Calculated properties

Task: estimate the r2SCAN result for a neutral C vacancy (next to 2 Hf, 3 Ta and 1 V) in HfTa4VC4 (P2/m) (30-atom cell).
Answer: density of states within about 0.4 eV of the Fermi level 0.374 states/eV per atom

Q: What does LDA give for CoNb (P6_3/mmc)?
A: The density of states within about 0.4 eV of the Fermi level is 1.216 states/eV per atom.

Task: estimate the r2SCAN result for As substituting for N (next to 3 Nb and 3 V) in Nb3V2N5 (P-6m2) (1 in 20).
Answer: lattice constant a 2.910 Å, lattice constant c 14.06 Å, mean distance from the doped site to its 6 nearest neighbours 2.335 Å and change in volume per atom 3.395 %

Q: What does r2SCAN give for Zn substituting for Al (ZnAl) (site 2 of 3) in Al3As4Ga (P3m1) (1/12 substitution)?
A: The substitution energy is 1.30 eV.

Q: What does LDA give for a neutral Nb antisite on the Ta site (NbTa) in CNNbTa (P6_3mc) (simulation box of 32 atoms)?
A: The density of states within about 0.4 eV of the Fermi level is 0.318 states/eV per atom.

Task: estimate the mBEEF result for Zr2Pt3NiSi4 (P-4m2).
Answer: density of states within about 0.4 eV of the Fermi level 0.352 states/eV per atom

Task: estimate the PBEsol result for AgIn4 (I4/mmm).
Answer: formation energy 0.00 eV/atom

Q: What does HSE06 give for the Ca2Hf3O8(100) surface (C2/m) (10.5-Å-thick slab)?
A: The ionization energy is 5.11 eV.

Task: estimate the r2SCAN result for the AuSb2Sn(110) surface (I-42d) (9.0-Å-thick slab).
Answer: surface energy 0.41 J/m2

Task: estimate the HSE06 result for a (11-20)-oriented film of BeS2Zn (roughly 7 Å in thickness, corresponding to a {110} face of the cubic parent).
Answer: ionization energy 6.99 eV

Task: estimate the SOGGA result for Ni substituting for Zr in monoclinic ZrO2 (P21/c) (1 in 8).
Answer: substitution energy 10.12 eV

Task: estimate the HSE06 result for the (010) surface of CoCu3 (C2/m) (6.1 Å film).
Answer: work function 4.22 eV